monoclinic ZrO2 [P21/c], B_Zr center, μ_B − μ_B(elemental) = 0 eV, μ_Zr − μ_Zr(elemental) = 0 eV | r2SCAN with HSE06 band edges + a polaron self-interaction correction (remark: not checked against measurements) | formation energy with Fermi level at valence band top (charge 0): 7.18 eV
ScAl7N8 [Cm], Cr on Al's site, an ordered alloy, on the 2a site with 4 N neighbours at a mean 1.91 Å, with the pure elements as reservoirs | hybrid DFT (HSE06) (remark: a hybrid suits this metal reservoir poorly; not checked against measurements) | formation energy with Fermi level at valence band top (charge -2): 10.89 eV
α-SnO, Ta_i center, optimal growth conditions for doping, Ta at -3.77 eV on a chemical-potential scale where the pure element is 0 | r2SCAN+rVV10 with HSE06 band edges (remark: an unsure finite-size correction; a lower state may be missing; not checked against measurements) | formation energy with Fermi level at valence band top (charge +2): 5.53 eV | formation energy with Fermi level at valence band top (charge +1): 5.66 eV | formation energy with Fermi level at valence band top (charge 0): 5.88 eV | formation energy with Fermi level at valence band top (charge -1): 6.92 eV | formation energy with Fermi level in mid gap: 5.80 eV
cubic SrTiO3 [Pm-3m], Ru_Ti center, atoms exchanged with reservoirs of the pure elements | hybrid DFT (HSE06) (remark: a hybrid suits this metal reservoir poorly; not checked against measurements) | formation energy with Fermi level at valence band top (charge -1): 9.12 eV | formation energy with Fermi level at valence band top (charge -2): 11.78 eV
3C-SiC, Ga_C center, growth conditions chosen to minimise the dopant's formation energy, chemical potentials of 0 eV (Ga) and -0.59 eV (C) referenced to the elements | r2SCAN with HSE06 band edges (remark: not converged with the cell's size; not checked against measurements) | formation energy with Fermi level at valence band top (charge +2): 3.81 eV | formation energy with Fermi level at valence band top (charge +1): 4.67 eV | formation energy with Fermi level at valence band top (charge 0): 5.98 eV | formation energy with Fermi level at valence band top (charge -1): 7.78 eV | formation energy with Fermi level in mid gap: 5.78 eV
AlSb [F-43m], C on Sb's site, in the growth that favours it most, with chemical potentials relative to the elements of 0 eV for C and -0.09 eV for Sb | r2SCAN+rVV10 with HSE06 band edges (remark: not checked against measurements) | formation energy with Fermi level at valence band top (charge -1): 2.45 eV | formation energy with Fermi level in mid gap: 1.57 eV
alpha-CaF2, B_i center, optimal growth conditions for doping, B at 0 eV on a chemical-potential scale where the pure element is 0 | r2SCAN with HSE06 band edges (remark: a lower state may be missing; an unsure finite-size correction; not checked against measurements) | formation energy with Fermi level at valence band top (charge +3): -10.71 eV | formation energy with Fermi level at valence band top (charge -3): 30.80 eV | formation energy with Fermi level in mid gap: 3.45 eV
Al7BN8 [Cm], Mg_i center, ordered alloy, under the most favorable growth conditions for the defect, Δμ_Mg = 0 eV relative to the elemental phase | r2SCAN with HSE06 band edges (remark: a lower state may be missing; not checked against measurements) | formation energy with Fermi level at valence band top (charge +2): -3.30 eV | formation energy with Fermi level in mid gap: 1.79 eV
cubic Y2O3 [Ia-3], Sb on Y's site, on the 8a site with 6 O neighbours at a mean 2.28 Å, in the growth that favours it most, with chemical potentials relative to the elements of 0 eV for Sb and -5.68 eV for Y | r2SCAN with HSE06 band edges (remark: not checked against measurements) | formation energy with Fermi level at valence band top (charge +2): -4.85 eV | formation energy with Fermi level at valence band top (charge +1): -1.29 eV | formation energy with Fermi level at valence band top (charge 0): 1.45 eV | formation energy with Fermi level at valence band top (charge -1): 6.29 eV | formation energy with Fermi level at valence band top (charge -2): 10.69 eV | formation energy with Fermi level in mid gap: 0.81 eV
CuAu-ordered GaAlAs2 [P-4m2], Ir on Al's site, an ordered alloy, in the growth that favours it most, with chemical potentials relative to the elements of -1.11 eV for Ir and -0.96 eV for Al | r2SCAN with HSE06 band edges (remark: not checked against measurements) | formation energy with Fermi level at valence band top (charge +2): 1.95 eV | formation energy with Fermi level at valence band top (charge -1): 4.11 eV | formation energy with Fermi level at valence band top (charge -2): 5.95 eV
2H-MoS2 [P63/mmc], Mn_i center, optimal growth conditions for doping, Mn at -0.84 eV on a chemical-potential scale where the pure element is 0 | r2SCAN+rVV10 with HSE06 band edges (remark: a lower state may be missing; the defect may not keep this charge in a larger cell; not checked against measurements) | formation energy with Fermi level at valence band top (charge -3): 7.08 eV
hafnon (HfSiO4), Al_i center, optimal growth conditions for doping, Al at -1.29 eV on a chemical-potential scale where the pure element is 0 | r2SCAN with HSE06 band edges (remark: a lower state may be missing; not checked against measurements) | formation energy with Fermi level at valence band top (charge +2): -2.67 eV | formation energy with Fermi level at valence band top (charge +1): 1.22 eV | formation energy with Fermi level at valence band top (charge 0): 7.64 eV | formation energy with Fermi level at valence band top (charge -2): 19.37 eV
zinc-blende AlAs, Se_As center, growth conditions chosen to minimise the dopant's formation energy, chemical potentials of -1.68 eV (Se) and -1.25 eV (As) referenced to the elements | r2SCAN with HSE06 band edges (remark: not checked against measurements) | formation energy with Fermi level at valence band top (charge +1): -0.98 eV | formation energy with Fermi level at valence band top (charge -1): 3.50 eV | formation energy with Fermi level in mid gap: 0.06 eV
greenockite (CdS), Fe_Cd center, growth conditions chosen to minimise the dopant's formation energy, chemical potentials of 0 eV (Fe) and -0.5 eV (Cd) referenced to the elements | r2SCAN+rVV10 with HSE06 band edges (remark: not checked against measurements) | formation energy with Fermi level at valence band top (charge +1): -0.84 eV | formation energy with Fermi level at valence band top (charge 0): 0.33 eV | formation energy with Fermi level at valence band top (charge -1): 3.11 eV | formation energy with Fermi level in mid gap: 0.27 eV
2H-WSe2, Mo_W center, growth conditions chosen to minimise the dopant's formation energy, chemical potentials of -0.45 eV (Mo) and 0 eV (W) referenced to the elements | r2SCAN+rVV10 with HSE06 band edges (remark: not checked against measurements) | formation energy with Fermi level at valence band top (charge 0): 0.01 eV | formation energy with Fermi level in mid gap: 0.01 eV
2H-AlN, Ta_Al center, growth conditions chosen to minimise the dopant's formation energy, chemical potentials of -0.38 eV (Ta) and -0.94 eV (Al) referenced to the elements | r2SCAN with HSE06 band edges (remark: not checked against measurements) | formation energy with Fermi level at valence band top (charge +2): -3.52 eV | formation energy with Fermi level at valence band top (charge +1): -0.08 eV | formation energy with Fermi level at valence band top (charge 0): 4.04 eV | formation energy with Fermi level at valence band top (charge -1): 9.31 eV | formation energy with Fermi level at valence band top (charge -2): 15.10 eV | formation energy with Fermi level in mid gap: 2.08 eV
YAG (Y3Al5O12) [Ia-3d], W on Al's site, on the 16a site with 6 O neighbours at a mean 1.92 Å, in the growth that favours it most, with chemical potentials relative to the elements of 0 eV for W and -3.39 eV for Al | r2SCAN with HSE06 band edges (remark: an unsure finite-size correction; not checked against measurements) | formation energy with Fermi level at valence band top (charge +3): -8.02 eV
2H-MoSe2 [P63/mmc], In on Mo's site, in the growth that favours it most, with chemical potentials relative to the elements of -1.68 eV for In and -2.27 eV for Mo | r2SCAN+rVV10 with HSE06 band edges (remark: not converged with the cell's size; not checked against measurements) | formation energy with Fermi level at valence band top (charge +1): 3.62 eV
trigonal Te, Ti_i center, optimal growth conditions for doping, Ti at -2.5 eV on a chemical-potential scale where the pure element is 0 | r2SCAN+rVV10 with HSE06 band edges (remark: an unsure finite-size correction; a lower state may be missing; the defect may not keep this charge in a larger cell; not checked against measurements) | formation energy with Fermi level at valence band top (charge +4): 1.59 eV
α-Al2O3 [R-3c], C on O's site, in the growth that favours it most, with chemical potentials relative to the elements of 0 eV for C and -5.24 eV for O | r2SCAN with HSE06 band edges (remark: an unsure finite-size correction; not checked against measurements) | formation energy with Fermi level at valence band top (charge +4): -6.34 eV | formation energy with Fermi level at valence band top (charge +3): -3.10 eV
beta-MoSi2 [P6222], Se on Si's site, in the growth that favours it most, with chemical potentials relative to the elements of -0.94 eV for Se and -0.49 eV for Si | r2SCAN with HSE06 band edges (remark: an unsure finite-size correction; the defect may not keep this charge in a larger cell; not checked against measurements) | formation energy with Fermi level at valence band top (charge -2): 5.31 eV
cubic BN, Sb_B center, growth conditions chosen to minimise the dopant's formation energy, chemical potentials of 0 eV (Sb) and -1.6 eV (B) referenced to the elements | r2SCAN with HSE06 band edges (remark: not converged with the cell's size; an unsure finite-size correction; not checked against measurements) | formation energy with Fermi level at valence band top (charge +2): 6.43 eV | formation energy with Fermi level in mid gap: 12.22 eV
ZB InAs, W_i center, optimal growth conditions for doping, W at 0 eV on a chemical-potential scale where the pure element is 0 | r2SCAN+rVV10 with HSE06 band edges (remark: a lower state may be missing; the defect may not keep this charge in a larger cell; an unsure finite-size correction; not checked against measurements) | formation energy with Fermi level at valence band top (charge +5): 4.64 eV | formation energy with Fermi level at valence band top (charge +4): 4.22 eV
ordered Ga0.125Al0.875N [Cm], H_i center, ordered alloy, under the most favorable growth conditions for the defect, Δμ_H = -0.71 eV relative to the elemental phase | r2SCAN with HSE06 band edges (remark: a lower state may be missing; not checked against measurements) | formation energy with Fermi level at valence band top (charge +1): -0.34 eV | formation energy with Fermi level at valence band top (charge 0): 3.62 eV | formation energy with Fermi level at valence band top (charge -1): 5.96 eV | formation energy with Fermi level in mid gap: 2.27 eV